Calculated properties

Q: What does r²SCAN shifted to the HSE06 gap give for Cu7P12S9Cl7 (space group P6_3mc)?
A: The onset of direct absorption at 1 per μm is 2.96 eV, the calculated onset above band gap is 0.27 eV, the onset of direct absorption at 10 per μm is 3.30 eV, the direct absorption at 589 nm is 0.00 per μm and the efficiency of an ideal solar cell 0.5 μm thick by direct absorption is 4.5 %.

Q: What does r²SCAN+rVV10 shifted to the HSE06 gap give for C26H32N2O2 (space group P1)?
A: The onset of direct absorption at 1 per μm is 3.26 eV, the calculated onset above band gap is 0.01 eV, the onset of direct absorption at 10 per μm is 3.27 eV, the direct absorption at 589 nm is 0.00 per μm and the efficiency of an ideal solar cell 0.5 μm thick by direct absorption is 1.2 %.

Q: What does r²SCAN+rVV10 shifted to the HSE06 gap give for IrBrCl2 (space group Cm)?
A: The onset of direct absorption at 1 per μm is 3.25 eV, the calculated onset above band gap is 0.19 eV, the onset of direct absorption at 10 per μm is 3.44 eV, the direct absorption at 589 nm is 0.00 per μm and the efficiency of an ideal solar cell 0.5 μm thick by direct absorption is 2.4 %.

Q: What does r²SCAN+rVV10 shifted to the HSE06 gap give for Na2SrCaCl6 (space group R3)?
A: The onset of direct absorption at 1 per μm is 6.93 eV, the calculated onset above band gap is 0.05 eV, the onset of direct absorption at 10 per μm is 7.58 eV, the direct absorption at 589 nm is 0.00 per μm and the efficiency of an ideal solar cell 0.5 μm thick by direct absorption is 0.0 %.

Q: What does r²SCAN shifted to the HSE06 gap give for Rb3LaAc2O6 (space group C2/m)?
A: The onset of direct absorption at 1 per μm is 4.76 eV, the calculated onset above band gap is 0.26 eV, the onset of direct absorption at 10 per μm is 5.27 eV, the direct absorption at 589 nm is 0.00 per μm and the efficiency of an ideal solar cell 0.5 μm thick by direct absorption is 0.0 %.

Task: estimate the r²SCAN+U shifted to the HSE06 gap result for ZnV2O4 (space group I4_1/a).
Answer: onset of direct absorption at 1 per μm 2.94 eV, calculated onset above band gap 0.17 eV, onset of direct absorption at 10 per μm 2.98 eV, direct absorption at 589 nm 0.00 per μm and efficiency of an ideal solar cell 0.5 μm thick by direct absorption 4.5 %

Q: What does r²SCAN+U+rVV10 shifted to the HSE06 gap give for Co2(CO3)Cl2 (space group P2_1/m)?
A: The onset of direct absorption at 1 per μm is 3.37 eV, the calculated onset above band gap is 0.03 eV, the onset of direct absorption at 10 per μm is 4.64 eV, the direct absorption at 589 nm is 0.00 per μm and the efficiency of an ideal solar cell 0.5 μm thick by direct absorption is 1.5 %.

Task: estimate the r²SCAN shifted to the HSE06 gap result for KNbO(P2O7) (space group P2_1/c).
Answer: onset of direct absorption at 1 per μm 5.19 eV, calculated onset above band gap 0.00 eV, onset of direct absorption at 10 per μm 5.23 eV, direct absorption at 589 nm 0.00 per μm and efficiency of an ideal solar cell 0.5 μm thick by direct absorption 0.0 %

Task: estimate the r²SCAN+rVV10 shifted to the HSE06 gap result for Cs4ZnH6 (space group Cm).
Answer: onset of direct absorption at 1 per μm 3.91 eV, calculated onset above band gap 0.08 eV, onset of direct absorption at 10 per μm 4.27 eV, direct absorption at 589 nm 0.00 per μm and efficiency of an ideal solar cell 0.5 μm thick by direct absorption 0.1 %

Q: What does r²SCAN shifted to the HSE06 gap give for LiTlMoO4 (space group Cm)?
A: The onset of direct absorption at 1 per μm is 5.07 eV, the calculated onset above band gap is 0.36 eV, the onset of direct absorption at 10 per μm is 5.16 eV, the direct absorption at 589 nm is 0.00 per μm and the efficiency of an ideal solar cell 0.5 μm thick by direct absorption is 0.0 %.

Q: What does r²SCAN+U shifted to the HSE06 gap give for K2U3TaO12 (space group C2/m)?
A: The onset of direct absorption at 1 per μm is 4.18 eV, the calculated onset above band gap is 1.27 eV, the onset of direct absorption at 10 per μm is 4.44 eV, the direct absorption at 589 nm is 0.00 per μm and the efficiency of an ideal solar cell 0.5 μm thick by direct absorption is 1.0 %.

Task: estimate the r²SCAN+U+rVV10 shifted to the HSE06 gap result for NaPbVCl6 (space group P312).
Answer: onset of direct absorption at 1 per μm 2.88 eV, calculated onset above band gap 0.01 eV, onset of direct absorption at 10 per μm 4.26 eV, direct absorption at 589 nm 0.00 per μm and efficiency of an ideal solar cell 0.5 μm thick by direct absorption 3.2 %

Q: What does r²SCAN+rVV10 shifted to the HSE06 gap give for Cs2RbLaBr6 (space group P2_1/c)?
A: The onset of direct absorption at 1 per μm is 5.95 eV, the calculated onset above band gap is 0.09 eV, the onset of direct absorption at 10 per μm is 6.01 eV, the direct absorption at 589 nm is 0.00 per μm and the efficiency of an ideal solar cell 0.5 μm thick by direct absorption is 0.0 %.

Task: estimate the r²SCAN shifted to the HSE06 gap result for KV2SbO8 (space group C2/m).
Answer: onset of direct absorption at 1 per μm 4.65 eV, calculated onset above band gap 0.30 eV, onset of direct absorption at 10 per μm 5.10 eV, direct absorption at 589 nm 0.00 per μm and efficiency of an ideal solar cell 0.5 μm thick by direct absorption 0.0 %

Task: estimate the r²SCAN+rVV10 shifted to the HSE06 gap result for C4H10O3S (space group P2_1/c).
Answer: onset of direct absorption at 1 per μm 6.35 eV, calculated onset above band gap 0.27 eV, onset of direct absorption at 10 per μm 7.13 eV, direct absorption at 589 nm 0.00 per μm and efficiency of an ideal solar cell 0.5 μm thick by direct absorption 0.0 %

Task: estimate the r²SCAN+U shifted to the HSE06 gap result for Li4FeAsO6 (space group C2).
Answer: onset of direct absorption at 1 per μm 3.81 eV, calculated onset above band gap 0.19 eV, onset of direct absorption at 10 per μm 4.79 eV, direct absorption at 589 nm 0.00 per μm and efficiency of an ideal solar cell 0.5 μm thick by direct absorption 0.3 %

Q: What does r²SCAN shifted to the HSE06 gap give for Be2GeSiN4 (space group I-4)?
A: The onset of direct absorption at 1 per μm is 5.89 eV, the calculated onset above band gap is 1.17 eV, the onset of direct absorption at 10 per μm is 6.37 eV, the direct absorption at 589 nm is 0.00 per μm and the efficiency of an ideal solar cell 0.5 μm thick by direct absorption is 0.0 %.

Q: What does r²SCAN shifted to the HSE06 gap give for LaBi3O4Cl4 (space group Amm2)?
A: The onset of direct absorption at 1 per μm is 4.06 eV, the calculated onset above band gap is 0.41 eV, the onset of direct absorption at 10 per μm is 5.13 eV, the direct absorption at 589 nm is 0.00 per μm and the efficiency of an ideal solar cell 0.5 μm thick by direct absorption is 0.1 %.

Q: What does r²SCAN+rVV10 shifted to the HSE06 gap give for KAgY2Br8 (space group P2/m)?
A: The onset of direct absorption at 1 per μm is 4.49 eV, the calculated onset above band gap is 0.71 eV, the onset of direct absorption at 10 per μm is 5.05 eV, the direct absorption at 589 nm is 0.00 per μm and the efficiency of an ideal solar cell 0.5 μm thick by direct absorption is 0.0 %.

Q: What does r²SCAN shifted to the HSE06 gap give for Ba2PN3 (space group P-1)?
A: The onset of direct absorption at 1 per μm is 3.04 eV, the calculated onset above band gap is 0.13 eV, the onset of direct absorption at 10 per μm is 3.58 eV, the direct absorption at 589 nm is 0.00 per μm and the efficiency of an ideal solar cell 0.5 μm thick by direct absorption is 3.8 %.

Task: estimate the r²SCAN shifted to the HSE06 gap result for GdScV2O8 (space group I-4m2).
Answer: onset of direct absorption at 1 per μm 4.65 eV, calculated onset above band gap 0.36 eV, onset of direct absorption at 10 per μm 5.10 eV, direct absorption at 589 nm 0.00 per μm and efficiency of an ideal solar cell 0.5 μm thick by direct absorption 0.0 %

Q: What does r²SCAN+rVV10 shifted to the HSE06 gap give for MgTeCl6 (space group C2/m)?
A: The onset of direct absorption at 1 per μm is 3.69 eV, the calculated onset above band gap is 0.46 eV, the onset of direct absorption at 10 per μm is 3.77 eV, the direct absorption at 589 nm is 0.00 per μm and the efficiency of an ideal solar cell 0.5 μm thick by direct absorption is 0.5 %.

Task: estimate the r²SCAN+rVV10 shifted to the HSE06 gap result for C15H14O4 (space group P-1).
Answer: onset of direct absorption at 1 per μm 4.05 eV, calculated onset above band gap 0.03 eV, onset of direct absorption at 10 per μm 4.05 eV, direct absorption at 589 nm 0.00 per μm and efficiency of an ideal solar cell 0.5 μm thick by direct absorption 0.0 %

Task: estimate the r²SCAN+U shifted to the HSE06 gap result for Cu3Ni(OH)6Br2 (space group R-3m).
Answer: onset of direct absorption at 1 per μm 3.43 eV, calculated onset above band gap 0.09 eV, onset of direct absorption at 10 per μm 3.76 eV, direct absorption at 589 nm 0.00 per μm and efficiency of an ideal solar cell 0.5 μm thick by direct absorption 1.5 %